Simulation summary

* vacuum-separated Hf0.5Zr0.5O2 (111) slab containing 4 cation planes and constructed from the nonpolar orthorhombic structure (space group Pbcn), indexed with a = 4.9 Å, b = 5.7 Å, c = 5.2 Å, alternating Hf/Zr layers, no adsorbates: r²SCAN+rVV10 (remark: not checked against measurements; it may have no barrier to the lower form; only metastable) spacing between cation layers 1 and 2 (counted from the face with the higher vacuum level) 3.032 Å, spacing between cation layers 2 and 3 (counted from the face with the higher vacuum level) 3.046 Å, spacing between cation layers 3 and 4 (counted from the face with the higher vacuum level) 3.028 Å
* Mo (Im-3m), (5 5 -2) surface, unreconstructed, vicinal to (110): r²SCAN+rVV10 on rescaled PBEsol geometries (remark: not checked against measurements) surface energy 3.59 J/m²
* hydrogen interstitial in low-density a-InGaZnO4 with a density of 5.53 g cm⁻³, 168-atom model no. 1, EF = E_CBM, chemical potential from ½H2: HSE06 (remark: a learned potential made the glass; not checked against measurements; includes a lasting rearrangement of the glass) formation energy at the most stable site (charge -1, as a hydroxyl beside two trapped electrons) -0.14 eV
* reaction Ta((CH3)3CN)(N(CH3)2)2(NH2)* + H* → Ta((CH3)3CN)(N(CH3)2)(NH2)* + HN(CH3)2* on N-terminated ε-TaN(10-11): r²SCAN+rVV10//rev-vdW-DF2 (remark: the same calculation in rev-vdW-DF2 missed its lab check; a lower minimum lies just before the saddle) activation barrier from the separately adsorbed reactants 1.70 eV
* amorphous In-Ga-Zn oxide (In:Ga:Zn = 3:1:1), H atom (neighbours In at 1.91 Å (which has 5 O), Ga at 1.95 Å (4 O); nearest O at 1.99 and 2.27 Å) at interstitial H (charge 0; as H on metal; nearest metals In at 1.9 Å, Ga at 2.0 Å, Zn at 2.4 Å, In at 3.5 Å and Zn at 3.6 Å): r2SCAN (remark: a learned potential made the glass; the structure isn't a minimum in HSE06; this form is never the stable one in HSE06) net s spin on the atom (in its PAW sphere) 0.168 electrons
* bare TiSi2 (001) substrate (C54 phase), O atom (bonded to C, and to Si and Ti of the surface) of intact adsorbed EtCOOH, 0.64 nm⁻² coverage: PBEsol ΔSCF on r²SCAN+rVV10 geometries (remark: its lab check passed, but had no case like this; the thin slab distorts; the surface is metastable, as it has a lower form; a bond of the surface opens) core-level O 1s binding energy (from the Fermi level, calibrated to one measured line) 532.19 eV
* a 5-atom In cluster on Al(111), lowest form found, unreacted with the surface: PBEsol (remark: the same calculation in r2SCAN+rVV10 missed its lab check) binding energy per atom against isolated adatoms (positive if bound) 0.23 eV, binding energy per atom against free atoms (positive if bound) 2.74 eV, energy to split into adsorbed clusters of 3 and 2 atoms 0.45 eV
* nickel monosilicide (Pnma), silver diffusing by the vacancy mechanism, at a Si lattice site with a paired Si vacancy, cell axes ordered b < a < c: PBEsol on r²SCAN geometries (remark: the same calculation in r2SCAN missed its lab check; an upper bound) activation energy of diffusion at a fixed vacancy concentration 1.37 eV
* bare non-crystalline Al2O3, surface O atom (bonded to 3 Al; 0.7 Å below the surface's top heavy atom): r²SCAN on r²SCAN+rVV10 geometries (remark: one small patch, and a learned potential made the glass) Bader charge of O (ground state) -1.64 e, Bader charge of O (with the core hole, counting its charge) -0.92 e
* reaction Rh(acac)(CO)2* + O* → Rh(CH3C(O)CHC(CH2)O)(CO)2* + OH* on Rh(211), acac: acetylacetonate: harmonic transition-state theory on rev-vdW-DF2 (remark: this method missed its lab check on barriers) log10 of the forward rate constant in s⁻¹ (200 °C, per site at unit coverages) -0.7, log10 of the forward rate constant in s⁻¹ (300 °C, per site at unit coverages) 1.5, log10 of the forward rate constant in s⁻¹ (400 °C, per site at unit coverages) 3.1, log10 of the backward rate constant in s⁻¹ (300 °C, per site at unit coverages) -1.3
* OSG network (SiCOH) of composition Si32C16O48H32 whose bridging units are 25% CH2, reaction Si-C + HCl → Si-Cl + H-C of one molecule with one Si-C bond, prior to cleavage of a single 1.87 Å Si–C bond chosen for a low-lying transition state, molecule next to it, target Si bearing 2 O and 2 C, departing C bearing 2 H and 2 Si at 108°, 108° and 120° to that bond: r²SCAN+rVV10 (remark: the glass is a bond-switching model) distance from the attacked Si to the leaving C 1.87 Å, distance from the attacked Si to the molecule's Cl 4.11 Å, distance from the molecule's Cl to the transferred H 1.34 Å, distance from the leaving C to the transferred H 4.47 Å
* the reaction 3 Mo(s) + SiH4(g) → Mo3Si(s) + 2 H2(g): optB88-vdW//rev-vdW-DF2 (remark: not checked against measurements) electronic reaction energy -1.19 eV, reaction free energy with each gas at 1 bar (200 °C) -1.69 eV, reaction free energy with each gas at 1 bar (300 °C) -1.78 eV, reaction free energy with each gas at 1 bar (400 °C) -1.88 eV